Calculated properties

DFT-PBEsol run on HTT La2NiO4 finished: density of states within about 0.2 eV of the Fermi energy = 0.450 states/eV per atom, spin polarization near E_F = -74.73 %, maximum site-projected spin moment = 0.810 μB [lab value: La2NiO4 (phase not stated): ordered moment = 1.68 μB (for Ni, neutron diffraction)]
DFT-PBEsol run on LiScF4 (R-3m), shear strain of +4.5% between the [0001] and [1-100] directions (remark: doubtful) finished: hole eff. mass (directional harmonic avg.) = 2.195 m0